LaAuAgGe2 (I-4m2, No. 119) / PBEsol (remark: without LO-TO splitting) / highest Γ-point phonon frequency: 253 1/cm
Ag8SF6 (R-3, No. 148) / PBEsol / E_form: -0.76 eV atom⁻¹
AgSnBr3 (P1, No. 1), lattice parameters set to AgSnCl3 values / PBEsol (remark: without LO-TO splitting) / highest Γ-point phonon frequency: 186 1/cm
GeSi5C2 (Amm2), at 1.5 GPa / r2SCAN (remark: without LO-TO splitting) / highest Γ-point phonon frequency: 641 1/cm
TiSiO4 (I-4m2, No. 119) / LDA (remark: doubtful) / harmonic mean of the directional hole effective masses: 3.817 m0
hexagonal HgO, [0001] axis strained uniaxially by +2.4% / rVV10 (remark: doubtful: two programs disagree under rVV10) / theoretical band-gap energy: 1.12 eV [measured: unstrained HgO (Pnma): band gap = 2.21 eV (300 K)]
InAlPAs (P3m1, No. 156), +4.5% shear, axes [1-100] and [0001] / PBEsol / minimum optical phonon frequency ω_min at the Γ point (imaginary modes negative): 39.81 1/cm
Ga3AlP2As2 (R3m, No. 160), biaxially strained by +1% in the (11-20) plane / GFN1-xTB (tight binding) / volume: 23.0 A^3/atom
Hg3SSe2 (P3m1, No. 156) / r2SCAN / volume: 28.4 A^3/atom
NbZn6Sn (P4/mmm, No. 123) / MACE-MPA-0 (machine-learned potential) / minimum optical phonon frequency ω_min at the Γ point (imaginary modes negative): 35.90 1/cm
NbMoCo6 (P4/mmm, No. 123) / PBEsol / minimum optical phonon frequency ω_min at the Γ point (imaginary modes negative): 148.1 1/cm
CaMo2O5 (P2_1/m, No. 11) / PBEsol / theoretical band-gap energy: 0.00 eV